| formula | symmetry | system | functional | remark | result | observed |
|---|---|---|---|---|---|---|
| 3R-NbS$_{2}$ | R3m, #160 | - | PBE+D3(BJ) | doubtful | average DOS within approximately ±0.4 eV of the Fermi level 0.683 states/eV per atom | - |
| ZrTiTaN3 | P3m1 | W substituting for Ta, 1 in 4 | PBEsol | - | average DOS within approximately ±0.4 eV of the Fermi level 0.367 states/eV per atom | - |
| CrVO3 | R3c | Mn substituting for V, 1 in 8 | PBEsol | - | average DOS within approximately ±0.4 eV of the Fermi level 0.402 states/eV per atom; spin polarization near E$_{F}$ -91.30 %; net spin magnetic moment per cell 6 μB; largest local magnetic moment (spin contribution) 3.015 μB | - |
| Cu$_{2}$O$_{3}$Sr | Pmmn, #59 | - | PBE | - | a 3.988 Å; length of lattice vector b 11.57 Å | - |
| AlAs$_{3}$Ga$_{5}$NP$_{2}$ | Pm, #6 | - | GFN1-xTB (tight binding) | - | Hill shear modulus 33.50 GPa; Young's modulus (Voigt–Reuss–Hill average) 85.91 GPa; highest Γ-point phonon frequency of the simulation cell 415.2 cm⁻¹; Poisson's ratio (Voigt–Reuss–Hill average) 0.282; H$_{V}$ (empirical estimate) 5.058 GPa; longitudinal acoustic velocity (polycrystalline average) 4.992 km/s | - |
| α-PbO2-type O$_{2}$Sn | Pbcn, #60 | (001) surface plane, 10.5 Å slab | PBE | - | VBM depth below vacuum 7.27 eV | O2Sn (P42/mnm): ionisation energy = 8.6 eV |
| ordered GeS$_{0.5}$Te$_{0.5}$ | Cm, #8 | neutral Va$_{Ge}$ (6-fold site), 36-atom cell, chemical potentials of the pure elements | PBEsol | doubtful: it includes the strain energy of another functional's geometry | formation energy E$_{f}$ 0.91 eV | - |
| ordered GeTe$_{0.5}$Se$_{0.5}$ | - | two-dimensional crystal | PBE | - | ΔH$_{f}$ -0.11 eV/atom | - |
| WMoS4 | Cm | - | r2SCAN+D3(BJ) | - | a 12.46 Å; length of lattice vector b 3.171 Å; lattice constant c 10.99 Å; density ρ 6.312 g/cm³; average nearest-neighbour interatomic distance 2.400 Å; angle between the a and c axes of the conventional cell 98.46 ° | - |
| Au$_{5}$Bi | R32, #155 | - | PBE | - | ΔH$_{f}$ 0.04 eV/atom | - |
| Au2SnTe3 | Imm2 | (100) surface, 9.1 Å film | PBEsol | - | electron work function 4.94 eV | - |
| Se$_{3}$Zr | - | two-dimensional crystal | PBEsol | - | theoretical band gap 0.22 eV | - |
| AuCrS₂ | R3̄m, rhombohedral | neutral interstitial C atom, 32-site supercell, all Δμ = 0 relative to the elemental phases | PET-OMat-S (machine-learned potential) | - | formation energy E$_{f}$ 3.69 eV | - |
| CuAu-ordered GaP$_{0.5}$As$_{0.5}$ | - | - | SevenNet-0 (machine-learned potential) | - | Hill shear modulus 29.72 GPa; Young's modulus (Voigt–Reuss–Hill average) 77.83 GPa; C$_{11}$ 108.1 GPa; C$_{12}$ 38.97 GPa; C$_{13}$ 53.30 GPa; C$_{33}$ 106.5 GPa | - |
| PdPtTe$_{2}$ | P2$_{1}$/m, #11 | - | PET-OMat-S (machine-learned potential) | - | lowest zone-center optical phonon frequency (negative if imaginary) 51.45 cm⁻¹ | - |
| Al$_{3}$N$_{2}$P$_{2}$Y | Cm, #8 | - | MACE-MPA-0 (machine-learned potential) | - | aggregate shear-wave velocity V$_{S}$ 3.338 km/s; θ$_{D}$ from elastic constants 434.7 K | - |
| GeMoO$_{6}$Sr | P312, #149 | (11$\bar{2}$0) surface plane, 5.2 Å slab | PET-OMat-S (machine-learned potential) | - | surface energy per unit area 0.43 J/m² | - |
| CuO | P4$_{2}$/mmc, #131 | neutral Va$_{O}$, 32 atoms/cell | PW91 | - | average DOS within approximately ±0.4 eV of the Fermi level 0.573 states/eV per atom | - |
| F$_{3}$V | R$\bar{3}$c, #167 | - | LDA | - | net magnetic moment μ 0.50 μ_B/atom | - |
| InGa2As3 | P3m1 | (11-20) surface, 6.2 Å film | PET-MAD-S 1.6 (machine-learned potential) | - | surface energy per unit area 0.65 J/m² | - |
| ordered Li$_{3}$Sb$_{0.5}$As$_{0.5}$ | R$\bar{3}$m, #166 | neutral Va$_{Sb}$, 32 atoms/cell | PBEsol | - | avg. 1NN radial relaxation around the defect (+ outward, − inward) 0.038 Å; largest atomic shift in the host crystal 0.227 Å | - |
| Ba3ZnP2S | P4/mmm | (110) surface, 13.2 Å film | HSE06@PBE | - | VBM depth below vacuum 3.81 eV | - |
| CeO2 | I4/mmm | H substituting for O, under +1.6% of biaxial strain in the (001) plane, 1 in 16 | PBE | - | net spin magnetic moment per cell 1 μB; largest local magnetic moment (spin contribution) 0.191 μB | - |
| As$_{2}$Se$_{3}$ | C2/m, #12 | two-dimensional crystal, 1 ML | PBE+D3(BJ) | - | VBM depth below vacuum 5.10 eV | - |